- CuZn2GaSe4 in P-42c: r2SCAN+rVV10 enthalpy of formation -0.69 eV atom⁻¹
- Mg$_3$CdS$_4$ in #166: HSE06 enthalpy of formation -1.34 eV atom⁻¹
- MoFeCo$_4$Ga$_2$ in #123: r²SCAN enthalpy of formation -0.17 eV atom⁻¹
- RbGaSnTe$_4$ in #40: r2SCAN+rVV10 enthalpy of formation -0.56 eV atom⁻¹
- KRhPtSb$_2$ in #129: r²SCAN enthalpy of formation -0.49 eV atom⁻¹
- Bi$_2$Se$_2$S in #62: r2SCAN+D4 enthalpy of formation -0.43 eV atom⁻¹
- BSe in #166: r2SCAN+rVV10 enthalpy of formation -0.23 eV atom⁻¹
- CuAuSnTe$_3$ in #9: HSE06 enthalpy of formation -0.19 eV atom⁻¹
- CsMo$_3$S$_3$ in #176: r²SCAN enthalpy of formation -0.98 eV atom⁻¹
- Ba$_2$MnRu$_3$As$_4$ in #129: r²SCAN enthalpy of formation -0.86 eV atom⁻¹
- KNbVF$_6$ in #47: r2SCAN+U+rVV10 enthalpy of formation -2.99 eV atom⁻¹
- NbBr4 in I4122, no spin: r2SCAN+rVV10 enthalpy of formation -1.00 eV atom⁻¹
- CoFe$_2$S$_6$ in #58: r2SCAN+rVV10 enthalpy of formation -0.52 eV atom⁻¹
- CsNbTeO$_6$ in #74: PBE enthalpy of formation -1.87 eV atom⁻¹
- VN$_2$Br$_2$ in #71: HSE06+D3 enthalpy of formation -0.83 eV atom⁻¹
- NaFe2As2 in I4/mmm: PBE enthalpy of formation -0.25 eV atom⁻¹
- Lu$_5$Pt$_3$B in #193: r²SCAN enthalpy of formation -0.94 eV atom⁻¹
- Mg$_2$Ni$_3$Si$_5$ in #72, spin-restricted: r²SCAN enthalpy of formation -0.32 eV atom⁻¹
- InMoF6 in R-3: r²SCAN enthalpy of formation -2.69 eV atom⁻¹
- Sr$_2$CoH$_5$ in #129: r²SCAN enthalpy of formation -0.53 eV atom⁻¹
- LuCuS2 in Pnma: r2SCAN+rVV10 enthalpy of formation -1.56 eV atom⁻¹
- Ag$_2$Ba$_2$Se$_3$ in #166: PBE enthalpy of formation -1.23 eV atom⁻¹
- YPt$_2$Ga$_3$ in #191: r²SCAN enthalpy of formation -0.85 eV atom⁻¹
- LaMoBO6 in P21: PBE enthalpy of formation -2.62 eV atom⁻¹
- TlLaOSe in #166: r2SCAN+rVV10 enthalpy of formation -2.29 eV atom⁻¹
- Na$_4$GeO$_3$(O$_2$) in #2: r²SCAN enthalpy of formation -1.60 eV atom⁻¹
- NaH$_4$BO$_4$ in #88: r2SCAN+rVV10 enthalpy of formation -1.59 eV atom⁻¹; vs observed: NaH4BO4 (P-1): formation enthalpy -378 kcal/mol, or -1.64 eV/atom (298 K)
- LiScMg$_2$ in #225: r²SCAN enthalpy of formation 0.06 eV atom⁻¹
- SrZrO$_3$ in #127: r²SCAN enthalpy of formation -3.58 eV atom⁻¹; vs observed: SrZrO3 (Pnma): formation enthalpy -1767.3 kJ/mol (298 K)
- Cr$_3$O$_2$F$_4$ in #14: r2SCAN+U enthalpy of formation -2.58 eV atom⁻¹
- LaZn$_3$ in #63: PBE enthalpy of formation -0.33 eV atom⁻¹
- V6Si2B in P-62m: r²SCAN enthalpy of formation -0.56 eV atom⁻¹